crystal, space group, system, method, V/N [Å3/atom]
monoclinic CsRbC2N2, #7, "SL with (m, n) = (2, 2)", r²SCAN, 24
trigonal Ni2Sn3, #164, -, GGA-PBEsol, 19
monoclinic Ta5Nb5Ru2, #10, "SL with (m, n) = (1, 1)", r²SCAN, 17
1T-HfTe2, P-3m1, -, r²SCAN+D3(BJ), 31